r2SCAN+rVV10 shifted to the HSE06 gap gives C5H8N2O2 (space group Pnma, #62) an a-axis refractive index at 589 nm of 1.84, a refractive index along the b axis at 589 nm of 1.50 and an index of refraction for c-polarized light (589 nm) of 1.91.

HSE06 predicts that Rb2PbHgF6 (space group Fm-3m, #225) has a calculated minimum vertical gap between the valence and conduction bands of 4.17 eV, a calculated band gap with SOC of 3.21 eV and a calculated minimum direct band gap with spin-orbit coupling of 4.06 eV.

r²SCAN predicts that Sr2Ni3CuAs4 (space group P-4m2, #115) has an Im ε_inter at ħω = 0.5 eV of 59, an Im ε_inter at ħω = 0.75 eV of 46, an Im ε_inter at ħω = 1 eV of 32, an Im ε_inter at ħω = 1.25 eV of 16, an Im ε_inter at ħω = 1.5 eV of 12 and an Im ε_inter at ħω = 2 eV of 5.7.

r²SCAN predicts that ScPtGe (space group P-62m, #189) has a dip position in the reflection spectrum of 630 nm and a reflectance at the dip minimum of 46 %.

r²SCAN predicts that TaVCr (space group Imma) has an average imaginary part of the interband relative permittivity (800–2500 nm) of 30.

r²SCAN gives Ti3Zn2Ga (space group Cmmm, #65) (remark: metallic, and in good metals electrons carry most of the heat) a ratio of bulk to shear moduli (K/G) of 1.80, a longitudinal speed of sound of 5.77 km/s, a transverse acoustic velocity of 3.26 km/s, an average elastic wave velocity v_m of 3.63 km/s, a Debye temp. of 433 K and a minimum lattice thermal conductivity κ_min of 1.1 W/(m·K).

r²SCAN predicts that CrW2TeO12 (space group P1, #1) has a C44 of 60.7 GPa, a C55 of 61.0 GPa, a C66 of 118 GPa, a C14 of -24.9 GPa, a C15 of -1.7 GPa and a C16 of -1.3 GPa.

r²SCAN predicts that Sr3Mg7In4 (space group C2/m, #12) has an intraband plasma frequency of 3.41 eV, a root-mean-square Fermi velocity of 5.24 ×10⁵ m/s, a ρ·λ of 23.3 ×10⁻¹⁶ Ω m², a smallest principal plasma frequency of 3.11 eV, a largest intraband plasma frequency of 3.77 eV and a resistivity × MFP along the best axis of 18.5 ×10⁻¹⁶ Ω m².

r²SCAN gives MnAmOTe2 (space group C2/m, #12) a bulk resistivity times mean free path along the axis where the product is largest of 42.7 ×10⁻¹⁶ Ω m² and a transport spin polarization P_t of 48 %.

r²SCAN predicts that LiGdS2 (space group R-3m, #166) has a formation energy of -2.07 eV atom⁻¹.

r²SCAN gives YNi6Ga6 (space group Immm, #71) a shear modulus of 73.7 GPa, an elastic modulus (E) of 190 GPa, a Poisson coefficient of 0.29, a density of 8.19 g/cm3, a bulk modulus (K) of 149 GPa and an elastic anisotropy (universal index) of 0.21.

r2SCAN + spin-orbit coupling gives NaBi(SO4)2 (space group P21/m, #11) a valence-band spin splitting Δ_v of 0.00 meV, a valence-band spin-splitting constant of 0.00 eV Å, a spin-orbit-induced spin splitting in the conduction band of 0.00 meV and a linear spin-splitting coefficient of the conduction band of 0.00 eV Å.

r²SCAN predicts that KCuHfS3 (space group Cmcm, #63) has an average electron effective mass of 0.74 mₑ.

r²SCAN predicts that YAu6Ga2 (space group C2/m, #12) has a gallium 4p occupation number per atom of 2.4 and an occupied Ga 4p band centre relative to E_F of -4.15 eV.

r2SCAN+rVV10 gives C14H15N3O4S (space group P-1, #2) a hole mass along an axis tilted 19° from [10−1] of 18 mₑ and a hole mass along an axis tilted 5° from [101] of 27 mₑ.

r²SCAN gives Cu4Al (space group P213, #198) an intraband plasma frequency of 3.95 eV, a root-mean-square Fermi velocity of 5.31 ×10⁵ m/s and a ρ·λ of 18.6 ×10⁻¹⁶ Ω m².

r²SCAN predicts that Co2NiGa3 (space group P-3m1) has an average Bader charge of Co of -0.26 e, an average Bader charge of Ni of -0.41 e and an average Bader charge of Ga of 0.31 e.

r²SCAN gives ScTiCoNi (space group F-43m, #216) an optical absorption per unit volume of a small spherical particle in water between 400 and 700 nm of 14 μm²/μm³ and an optical absorption per unit volume of a small spherical particle in water between 700 and 1350 nm of 6.2 μm²/μm³.

r2SCAN shifted to the HSE06 gap + spin-orbit coupling gives CsTlAg2I4 (space group I222, #23) a long-wavelength refractive index of 2.14, a high-frequency dielectric constant of 4.57, an index of refraction at 589 nm of 2.27, a zero-frequency electronic birefringence Δn(0) of 0.148, an optical anisotropy Δn (589 nm) of 0.168 and an Abbe value of 11.

r2SCAN+rVV10 predicts that Pb3Po2Br2 (space group C2/m, #12) has a m_h* (∥ b) of 0.11 mₑ, a hole eff. mass (10° from a) of 0.21 mₑ and a m* of holes at 10° from the normal to (001) of 3.2 mₑ.

r²SCAN gives TiNiP2 (space group Pnma) an Im ε_inter at ħω = 0.5 eV of 65, an Im ε_inter at ħω = 0.75 eV of 39, an Im ε_inter at ħω = 1 eV of 30, an Im ε_inter at ħω = 1.25 eV of 25, an Im ε_inter at ħω = 1.5 eV of 24 and an Im ε_inter at ħω = 2 eV of 18.

r²SCAN predicts that Mn5Co (space group P4/mmm, #123) has a dip position in the reflection spectrum of 560 nm and a reflectance at the dip minimum of 45 %.

r²SCAN predicts that Ni2Al (space group Pnma, #62) has a nickel 3d occupation number per atom of 8.9, an occupied Ni 3d band centre relative to E_F of -1.94 eV, an aluminum 3p occupation number per atom of 2.5 and an occupied Al 3p band centre relative to E_F of -4.37 eV.

r2SCAN+rVV10 predicts that KCaHoBr6 (space group P-31c) has an energy separation ΔE to the next valence band of 0.00 eV.